First-principles data

GGA-PBE run on ordered ZnS0.6Se0.4 (11-20) surface (space group R3m), thickness t = 5.7 Å (remark: doubtful: it includes the strain energy of another functional's geometry) finished: surface energy γ = 0.35 J/m2
SCAN run on AlB2-type NbB2 (space group P6/mmm), neutral Nb vacancy, 24-atom cell finished: density of states within about 0.4 eV of the Fermi energy = 0.244 states/eV per atom
r²SCAN run on AsPTa (space group C2/m), neutral As-on-Ta antisite, supercell size: 36 atoms finished: density of states within about 0.4 eV of the Fermi energy = 0.222 states/eV per atom
GGA-PBE run on RuNiGeSi (space group P21) (remark: doubtful: it includes the strain energy of another functional's geometry) finished: ΔE_f = -0.38 eV atom⁻¹